DFT results

| formula | symmetry | system | functional | mean distance from Hf to its 4 nearest neighbours [Å] |
|---|---|---|---|---|
| Zr2HfTaGe4 | Pmmm | 2 + 2 superlattice | DFT (PBE) | 2.759 |